Calculations on a Pd-on-In substitution (PdIn) (4-fold site) in tetragonal InTe [I4/mcm] (1 in every 16 substituted) with r2SCAN+rVV10+SOC yield a calculated E_LUMO − E_HOMO of 0.000 eV. Calculations on Mg6NiO8 [Fm-3m] with DD-RSH-CAM yield a calculated E_LUMO − E_HOMO of 5.157 eV. Calculations on F substituting for C in Nb3Al2C [P4132] (1 in 4) with r2SCAN+rVV10 yield a calculated E_LUMO − E_HOMO of 0.000 eV. With r2SCAN, we obtain for a neutral Ga interstitial in In3Ga2AlAs6 [Pm] (24-atom cell) a calculated E_LUMO − E_HOMO of 0.000 eV. With HSE06, we obtain for a Sb-on-Se substitution (SbSe) in ordered HgSe0.5Te0.5 [P-4m2] (1 in every 8 substituted) a calculated E_LUMO − E_HOMO of 0.000 eV. With HSE06, we obtain for a neutral vacant Sb site (VSb) (next to 2 Sc and 4 Y) in Y5Sc3Sb8 [R-3m] (32 atoms/cell) a calculated E_LUMO − E_HOMO of 0.000 eV. With r2SCAN, we obtain for a neutral Ga-on-Sb antisite (site 6 of 7) in In3Ga3AlSb7 [Cm] (42-atom cell) a calculated E_LUMO − E_HOMO of 0.000 eV. With PBEsol, we obtain for a neutral vacant F site (VF) (site 5 of 6) in K2AsHF6 [P1] (30 atoms/cell) a calculated E_LUMO − E_HOMO of 1.224 eV.